First-principles data

orthorhombic La4Cu2LiZnSi4 (space group No. 44) by PBEsol (remark: doubtful: the cell and its end members may not have kept one structure) → energy of mixing ΔE_mix (reference states: La2CuZnSi2 and La2CuLiSi2, both in space group P-6m2) 0.707 meV per atom